First-principles data

At the r2SCAN level, a (100) slab of Ti₂Mo₂N₃ (I4/mmm, no. 139) (10.5 Å thick film) shows a work function of 3.3 eV.
According to HSEsol+SOC, a (10-10) slab of YSc₂S₃ (P-3m1, no. 164) (6.4 Å thick film) has a work function of 3.8 eV.